Calculations on the (113) surface plane of AlBi2H2LiSr2 (space group P-4m2, no. 115) with r2SCAN yield a surface formation energy of 0.60 J m-2.
Calculations on Al2HfZn (space group P4/mmm, no. 123) (spin-orbit: if heavy) with Ziman's formula (on r2SCAN's electron-phonon coupling, with PBEsol's spin-orbit correction) yield a r2SCAN phonon-limited temperature coefficient of resistivity α at 300 K with any correction for spin-orbit coupling of 0.383 % per K.
Calculations on AgAlAs2K2 (space group Ibam, no. 72) with HSE06 yield a theoretical energy gap of 1.91 eV.
Calculations on Fe2GaMn (space group P4/mmm, no. 123) with r2SCAN yield an average volume per atom of 12.6 Å³/atom.
Calculations on Hf2Pt3S12Sn (space group C2/m, no. 12) with r2SCAN+rVV10 yield a formation energy of -0.87 eV atom⁻¹.
With r2SCAN, we obtain for the (010) surface plane of GeOs2P2S (space group Pm, no. 6) a surface formation energy of 1.75 J m-2.
Calculations on the (110) surface plane of lithium metaborate (space group Cmc21, no. 36) with r2SCAN yield a surface formation energy of 0.28 J m-2.
With r2SCAN, we obtain for the (102) surface plane of CoFe2Ni (space group P4/mmm, no. 123) a work function of 4.78 eV.
Calculations on Al2GeSiTe2 (space group R3m, no. 160) with r2SCAN+rVV10 yield a crystallographic density Dx of 4.11 g/cc, an energy relative to the most stable decomposition products of 2 meV per atom and a cohesive energy of the solid of 3.87 eV atom⁻¹.
With PBEsol, we obtain for Ti4In2CN (space group P-3m1) a G of 102 GPa and a Young modulus of 247 GPa.
With r2SCAN, we obtain for NaO8Rb2TlZn6 (space group P21, no. 4) (temperature: 300) a c-axis κ_lat at 300 K from first-principles Boltzmann transport (r²SCAN) of 1.52 W/(m·K).
Calculations on BaSiZn (space group P4/nmm, no. 129) with Meep, on r2SCAN yield a 365 nm extinction ratio as a wire-grid polarizer of 31.9 dB and a 365 nm transmittance as a wire-grid polarizer of 66 %.
With r2SCAN+rVV10, we obtain for In2Ir3Li3 (space group P-4m2, no. 115) a crystallographic density Dx of 11.59 g/cc, an energy relative to the most stable decomposition products of 120 meV per atom, a cohesive energy of the solid of 4.31 eV atom⁻¹ and a DOS at EF of 0.33 per eV per atom.
Calculations on tristrontium tellurate (space group P-1, no. 2) with HSE06 yield a theoretical direct band gap of 5.19 eV, a crystallographic density Dx of 5.53 g/cc and an energy relative to the most stable decomposition products of 10 meV per atom.
With r2SCAN, we obtain for Dy4CrMn3BeB15 (space group Pm) a G of 192 GPa and a Young modulus of 429 GPa.
With r2SCAN, we obtain for BaO6RbTaTi (space group P3m1, no. 156) (remark: without LO-TO splitting) a highest-frequency Γ mode without LO–TO splitting of 859 cm⁻¹.
Calculations on Ca4Si7Zn (space group Fmm2, no. 42) with r2SCAN yield a crystallographic density Dx of 2.85 g/cc, an energy relative to the most stable decomposition products of 41 meV per atom, a cohesive energy of the solid of 3.96 eV atom⁻¹ and a DOS at EF of 0.37 per eV per atom.
Calculations on CsInSb4 (space group Fdd2, no. 43) with r2SCAN+rVV10 yield a formation energy of -0.25 eV atom⁻¹.
Calculations on the (11-23) surface plane of In4LiP3STe (space group R3m, no. 160) with r2SCAN+rVV10 yield a surface formation energy of 0.67 J m-2.
With r2SCAN+rVV10, we obtain for the (10-10) surface plane of Ag2O8P2Zr (space group P-3, no. 147) (remark: perhaps lowered by a distortion) a surface formation energy of 0.66 J m-2.
With r2SCAN, we obtain for Mn2AlHfSiN5 (space group P21) an average volume per atom of 11.8 Å³/atom.
With r2SCAN, we obtain for BaMgZn4 (space group P6/mmm) a net magnetization of 0.00 μB per atom.
Calculations on Au3Cu3Nb2Se8 (space group R3m, no. 160) (temperature: 300) with r2SCAN yield a r2SCAN-BTE phonon thermal conductivity at 300 K, maximised over all directions of 0.64 W/(m·K), a r2SCAN-BTE orientationally averaged lattice thermal conductivity at 300 K in the isotopically pure limit of 0.57 W/(m·K), a r2SCAN BTE 4ph share of heat-carrying phonon scattering at T = 300 K of 29.7 %, a phonon MFP at 50% of cumulative κL at 300 K from the Boltzmann transport equation with r2SCAN of 20.0 nm, a κph,a (300 K, r2SCAN BTE) of 0.54 W/(m·K) and a BTE-calculated b-direction phonon thermal conductivity κph at 300 K in r2SCAN of 0.54 W/(m·K).
Calculations on the (10-11) surface plane of As3In2PtSr2 (space group P-6m2, no. 187) with r2SCAN yield a surface formation energy of 0.78 J m-2.